DFT results

orthorhombic Fe2Ni (Cmcm, orthorhombic), (131) facet, outermost layer Fe2Ni, subsurface Fe2Ni / DFT-r2SCAN / work function: 4.8 eV
tetragonal ordered Sr2Mg0.5Zn0.5 (P4/mmm, tetragonal), (101) facet, outermost layer Sr, subsurface Sr and MgZn / DFT-r2SCAN / work function: 2.7 eV
Ru2FeSi (Fm-3m), (100) surface, ending in FeSi over 2 Ru / DFT-r2SCAN / work function: 3.5 eV
Sr8Rh5 (Pm-3m), (100) surface, ending in 2 Rh over 4 Sr / DFT-r2SCAN / work function: 4.0 eV
AgTi3S6 (P-31c), (0001) surface, ending in 3 S over 3 Ti / DFT-r2SCAN / work function: 5.7 eV
triclinic Eu8In3 (P-1, triclinic), (010) facet, outermost layer In, subsurface 2 Eu / DFT-r2SCAN / work function: 2.9 eV
oP10-B4Cr, (100) facet, outermost layer B, subsurface B and B / DFT-r2SCAN / work function: 4.4 eV
Sc5Si3 (P63/mcm), (10-11) surface, ending in Si over Sc / DFT-r2SCAN / work function: 3.4 eV
monoclinic C3S6Ta6Y (C2/m, monoclinic), (101) facet, outermost layer 3 S, subsurface YTa6C3 / DFT-r2SCAN / work function: 3.8 eV
tetragonal CoCrPt2 (P4/mmm, tetragonal), (100) facet, outermost layer CrPt, subsurface CoPt / DFT-r2SCAN / work function: 4.8 eV
CaAuGa (Pnma), (100) surface, ending in half a plane of Ca over Ga / DFT-r2SCAN / work function: 3.2 eV
tetragonal MgNi2O4 (I41/a, tetragonal), (101) facet, outermost layer 2 O, subsurface 3 Ni / DFT-r2SCAN / work function: 6.9 eV
tetragonal BPt (I4/mmm, tetragonal), (101) facet, outermost layer Pt, subsurface B / DFT-r2SCAN / work function: 4.9 eV
L12 FeNi3, (100) facet, outermost layer FeNi, subsurface 2 Ni / DFT-r2SCAN / work function: 4.8 eV
orthorhombic Fe5Pt (Cmmm, orthorhombic), (001) facet, outermost layer 3 Fe, subsurface Fe2Pt / DFT-r2SCAN / work function: 4.7 eV
monoclinic PdPtZn (Pm, monoclinic), (10-1) facet, outermost layer Zn, subsurface Pd, Zn and Pt / DFT-r2SCAN / work function: 4.5 eV
monoclinic B6Fe3Y4 (C2/m, monoclinic), (001) facet, outermost layer 2 Y, subsurface Fe / DFT-r2SCAN / work function: 3.5 eV
orthorhombic InNb4Ti (Cmmm, orthorhombic), (110) facet, outermost layer half a layer of In, subsurface Nb / DFT-r2SCAN / work function: 4.2 eV
tetragonal CuGePZr (P4/nmm, tetragonal), (001) facet, outermost layer P, subsurface Zr / DFT-r2SCAN / work function: 5.3 eV
tetragonal AlCuPt2 (P4/mmm, tetragonal), (001) facet, outermost layer 2 Pt, subsurface CuAl / DFT-r2SCAN / work function: 5.4 eV
monoclinic AuS5Y6 (C2/m, monoclinic), (001) facet, outermost layer half a layer of Y, subsurface 3 S / DFT-r2SCAN / work function: 3.2 eV
monoclinic La3S8Y4 (C2/m, monoclinic), (001) facet, outermost layer S, subsurface La3YS2 / DFT-r2SCAN / work function: 1.9 eV
tetragonal CoNb4Si (P4/mcc, tetragonal), (001) facet, outermost layer 4 Nb, subsurface CoSi / DFT-r2SCAN / work function: 4.1 eV
orthorhombic Co3Hf2Si4 (Pbcn, orthorhombic), (100) facet, outermost layer Si, subsurface Hf / DFT-r2SCAN / work function: 4.3 eV
orthorhombic MnPd7 (Cmmm, orthorhombic), (110) facet, outermost layer Pd, subsurface Pd, Pd, Pd and Mn / DFT-r2SCAN / work function: 4.8 eV
hexagonal NiSc3Te2Y3 (P-62m, hexagonal), (0001) facet, outermost layer Y3Ni, subsurface Sc3Te2 / DFT-r2SCAN / work function: 3.4 eV
orthorhombic Au3InMg2Y3 (Amm2, orthorhombic), (010) facet, outermost layer Au, subsurface Y / DFT-r2SCAN / work function: 3.5 eV
ScCo2 (Fd-3m), (111) surface, ending in Sc over 3 Co / DFT-r2SCAN / work function: 2.5 eV
tetragonal Mg4Ni (I4/m, tetragonal), (310) facet, outermost layer Mg, subsurface Mg and Ni / DFT-r2SCAN / work function: 3.8 eV
orthorhombic AsC2Sc4 (Cmcm, orthorhombic), (130) facet, outermost layer As, subsurface Sc / DFT-r2SCAN / work function: 3.5 eV
BaMg4Sn2 (P42/mnm), (100) surface, ending in Sn over Mg / DFT-r2SCAN / work function: 3.9 eV
Remeika phase La3Rh4Sn13, (100) facet, outermost layer half a layer of Sn, subsurface La2Sn5 / DFT-r2SCAN / work function: 3.8 eV